Calculated properties

- chalcopyrite AlLiTe2: derived from G₀W₀@HSE06 ΔEg (G₀W₀ − HSE06) 0.77 eV
- sphalerite (ZnS): derived from G₀W₀@HSE06 ΔEg (G₀W₀ − HSE06) 0.61 eV
- Cd5TeS4 (I-4m2): derived from G₀W₀@HSE06 ΔEg (G₀W₀ − HSE06) 0.51 eV
- SnAl4O7 (#31): derived from G₀W₀@HSE06 ΔEg (G₀W₀ − HSE06) 1.76 eV
- ordered Ga0.2Al0.8Sb (#44): derived from G₀W₀@HSE06 ΔEg (G₀W₀ − HSE06) 0.27 eV
- chalcopyrite MgGeAs2: derived from G₀W₀@HSE06 ΔEg (G₀W₀ − HSE06) 0.34 eV
- Al2CS (#122): derived from G₀W₀@HSE06 ΔEg (G₀W₀ − HSE06) 0.66 eV
- WDyB4 (#55): derived from G₀W₀@HSE06 (remark: 4f levels left out) ΔEg (G₀W₀ − HSE06) 0.05 eV
- LaBaF5 (#15): derived from G₀W₀@HSE06 ΔEg (G₀W₀ − HSE06) 2.23 eV
- La2Si3O9 (#176): derived from G₀W₀@HSE06 ΔEg (G₀W₀ − HSE06) 1.52 eV
- SnGa2MgN4 (#121): derived from G₀W₀@HSE06 ΔEg (G₀W₀ − HSE06) 0.59 eV
- InBiSe3 (#11): derived from G₀W₀@HSE06 ΔEg (G₀W₀ − HSE06) 0.16 eV
- AlNb3O9 (P-6c2): derived from G₀W₀@HSE06 ΔEg (G₀W₀ − HSE06) 1.68 eV
- Cd4TeSeS2 (#82): derived from G₀W₀@HSE06 ΔEg (G₀W₀ − HSE06) 0.42 eV
- TbLi3Te3 (#148): derived from G₀W₀@HSE06 (remark: 4f levels left out) ΔEg (G₀W₀ − HSE06) 0.79 eV
- Pb2Rb2O3 (#199): derived from G₀W₀@HSE06 ΔEg (G₀W₀ − HSE06) 0.91 eV
- SnWO4 (Pnna): derived from G₀W₀@HSE06 ΔEg (G₀W₀ − HSE06) 0.66 eV
- YN3O9 (#146): derived from G₀W₀@HSE06 ΔEg (G₀W₀ − HSE06) 2.94 eV
- Cd5OS4 (#119): derived from G₀W₀@HSE06 ΔEg (G₀W₀ − HSE06) 0.50 eV
- ordered Ga0.25Al0.75N (#6): derived from G₀W₀@HSE06 ΔEg (G₀W₀ − HSE06) 0.90 eV
- pyrite-type RuS2: derived from G₀W₀@HSE06 ΔEg (G₀W₀ − HSE06) -0.34 eV
- ordered BeTe0.5Se0.5 (#115): derived from G₀W₀@HSE06 ΔEg (G₀W₀ − HSE06) 0.76 eV
- Tl2Ge2Se5 (#15): derived from G₀W₀@HSE06 ΔEg (G₀W₀ − HSE06) 0.54 eV
- BeCd3S4 (#121): derived from G₀W₀@HSE06 ΔEg (G₀W₀ − HSE06) 0.58 eV